Calculated properties

Calculations on the neutral Ba vacancy (V_Ba) in hollandite BaRu6O12 (#85) (Wyckoff position 2c at (0.25, 0.25, 0.71), Ba-rich limit) with r²SCAN yield a defect formation energy of 6.65 eV.

With r²SCAN, we obtain for the neutral O vacancy (V_O) in SrCuAs2O7 (#14) (Wyckoff 4e, x = 0.1, y = 0.16, z = 0.89, oxygen-rich growth conditions) a defect formation energy of 1.96 eV.

With r²SCAN, we obtain for the neutral Mo vacancy (V_Mo) in dimolybdenum carbide (Mo2C) (#60) (Mo-rich limit) a defect formation energy of 2.53 eV.

Calculations on the neutral Ga vacancy (V_Ga) in La4ZnGa3 (#139) (Wyckoff 4e, x = 0, y = 0, z = 0.25, gallium-rich growth conditions) with r²SCAN yield a defect formation energy of 1.48 eV.

With r²SCAN, we obtain for a neutral O vacancy in BaZn2Si2O7 (Cmcm) (site 16h at 0.13 0.31 0.54, O-rich) a defect formation energy of 5.15 eV.

Calculations on the neutral Hg vacancy (V_Hg) in ordered Mg0.5Hg0.5Se (#160) (Hg-rich limit) with r2SCAN+rVV10 yield a defect formation energy of 2.25 eV.

Calculations on the neutral Al vacancy (V_Al) in aluminium cyclohexaphosphate (aluminum metaphosphate) (Al-rich limit) with r²SCAN yield a defect formation energy of 16.02 eV.

Calculations on the neutral Si vacancy (V_Si) in Ti3Si (#86) (Si-rich limit) with r²SCAN yield a defect formation energy of 3.85 eV.

Calculations on the neutral Sm vacancy (V_Sm) in SmCoGe (#62) (Sm-rich limit) with r²SCAN yield a defect formation energy of 3.07 eV.

With r²SCAN, we obtain for the neutral Nb vacancy (V_Nb) in Nb4CoSi (#124) (Nb-rich limit) a defect formation energy of 3.54 eV.

With r²SCAN, we obtain for the neutral P vacancy (V_P) in sodalite-type Mg4P6N12S (P-rich limit) a defect formation energy of 8.90 eV.

With r²SCAN, we obtain for the neutral Sc vacancy (V_Sc) in Sc6IrTe2 (#189) (3f site (0.39, 0, 0), under Sc-rich conditions) a defect formation energy of 0.98 eV.

With r²SCAN, we obtain for the neutral O vacancy (V_O) in 6H-SrIrO3 (#15) (8f site at (0.23, 0.26, 0.26), O-rich conditions) a defect formation energy of 2.80 eV.

Calculations on the neutral Ti vacancy (V_Ti) in Sr4MnTiO8 (#65) (Ti-rich limit) with r2SCAN+U yield a defect formation energy of 14.16 eV.

With r²SCAN, we obtain for the neutral O vacancy (V_O) in Ga4SnO8 (#12) (4i site at (0.1, 0, 0.68), O-rich conditions) a defect formation energy of 4.42 eV.

With r²SCAN, we obtain for the neutral S vacancy (V_S) in ordered ZnSe0.75S0.25 (#215) (S-rich limit) a defect formation energy of 4.10 eV.

With r2SCAN+rVV10, we obtain for a neutral Se vacancy in 2H-WSe2 (P63/mmc) (Se-rich) a defect formation energy of 3.10 eV.

Calculations on the neutral Se vacancy (V_Se) in ordered Sb2Se1.5S1.5 (#11) (Wyckoff 2e, x = 0.44, y = 0.25, z = 0.37, selenium-rich growth conditions) with r2SCAN+rVV10 yield a defect formation energy of 1.77 eV.

With r2SCAN+rVV10, we obtain for the neutral In vacancy (V_In) in In2GeS (#122) (In-rich limit) a defect formation energy of 2.31 eV.

With r²SCAN, we obtain for the neutral Y vacancy (V_Y) in Y3Ni7B2 (#194) (4f (1/3, 2/3, z) with z = 0.03, Y-rich chemical potentials) a defect formation energy of -0.22 eV.

Calculations on a neutral S vacancy in AgCo2S4 (Fd-3m) (S-rich) with r²SCAN yield a defect formation energy of 1.69 eV.

With r²SCAN, we obtain for the neutral Si vacancy (V_Si) in RuSiP3O11 (#167) (Si-rich limit) a defect formation energy of 10.84 eV.

With r²SCAN, we obtain for the neutral Rh vacancy (V_Rh) in BaRh2Si2 (#14) (Wyckoff 4e, x = 0.14, y = 0.67, z = 0.67, rhodium-rich growth conditions) a defect formation energy of 2.75 eV.

Calculations on a neutral Cu vacancy in sulvanite Cu3NbS4 (P-43m) (Cu-rich) with r²SCAN yield a defect formation energy of 1.13 eV.